Computed values

- bare amorphous Al₂O₃ substrate, HfCl4 adsorbed, A = 1.11 nm² per cell: transition-state theory on rev-vdW-DF2//r2SCAN+rVV10 (remark: this method missed its lab check on desorption; one patch of a glass that a learned potential made) Ea(molecular desorption, 250 °C) in the Arrhenius rate law 2.62 eV, log10 of the molecular desorption rate constant in s⁻¹ at 150 °C -13.5, log10 of the molecular desorption rate constant in s⁻¹ at 250 °C -7.5, log10 of the molecular desorption rate constant in s⁻¹ at 350 °C -3.5, log10 of the molecular desorption rate constant in s⁻¹ at 450 °C -0.6
- pristine W(110), MoOCl4 adsorbed on a full inhibitor layer of acetic acid (bound by AcOH → C2H3O2* + ½ H2; 7.4 per nm²), A = 1.48 nm² per cell: transition-state theory on optB88-vdW//r2SCAN+rVV10 (remark: not checked against measurements; each molecule is taken to wait as the bound ion; the adsorbed precursor is ionized, so this holds only at about one per cell; with estimated vibrations) Ea(molecular desorption, 400 °C) in the Arrhenius rate law 1.94 eV, log10 of the molecular desorption rate constant in s⁻¹ at 250 °C -2.1, log10 of the molecular desorption rate constant in s⁻¹ at 400 °C 2.1, log10 of the molecular desorption rate constant in s⁻¹ at 550 °C 4.7
- SiOCH model surface of methylated a-SiO₂ (2.8 Si-CH₃/nm², 1.4 OH/nm²), (cyclopentadienyl)tris(dimethylamido)hafnium adsorbed, A = 1.45 nm² per cell: transition-state theory on r2SCAN+rVV10 (remark: not checked against measurements; one patch of a glass that a learned potential made; the slab may have a lower form) Ea(molecular desorption, 250 °C) in the Arrhenius rate law 0.92 eV, log10 A (s⁻¹), molecular desorption, 250 °C 19.6, log10 of the molecular desorption rate constant in s⁻¹ at 150 °C 8.6, log10 of the molecular desorption rate constant in s⁻¹ at 250 °C 10.7, log10 of the molecular desorption rate constant in s⁻¹ at 350 °C 12.1, log10 of the molecular desorption rate constant in s⁻¹ at 450 °C 13.2
- amorphous Si₃N₄ with 4.3×10¹⁴ cm⁻² NH₂ and 4.3×10¹⁴ cm⁻² NH, MoO2Cl2 adsorbed on a full inhibitor layer of 1,2,4-triazole (bound by triazole + NH2* → C2H2N3* + NH3; 3.4 per nm²), less one molecule per cell,, A = 1.16 nm² per cell: transition-state theory on HSE06-D3(BJ)//r2SCAN+rVV10 (remark: not checked against measurements; one patch of a glass that a learned potential made; the slab has a lower form; with estimated vibrations) Ea(molecular desorption, 400 °C) in the Arrhenius rate law 1.46 eV, log10 of the molecular desorption rate constant in s⁻¹ at 250 °C 4.1, log10 of the molecular desorption rate constant in s⁻¹ at 400 °C 7.2, log10 of the molecular desorption rate constant in s⁻¹ at 550 °C 9.2
- a-HfO₂ with a surface OH coverage of 6.7 per nm², MoCl5 adsorbed on a full inhibitor layer of 3-hexyne (bound by hexyne + H* → C6H11*; 2.5 per nm²), less one molecule per cell,, A = 1.19 nm² per cell: transition-state theory on optB88-vdW//r2SCAN+rVV10 (remark: not checked against measurements; one patch of a glass that a learned potential made; with estimated vibrations) Ea(molecular desorption, 400 °C) in the Arrhenius rate law 1.43 eV, log10 of the molecular desorption rate constant in s⁻¹ at 250 °C 5.0, log10 of the molecular desorption rate constant in s⁻¹ at 400 °C 8.0, log10 of the molecular desorption rate constant in s⁻¹ at 550 °C 10.0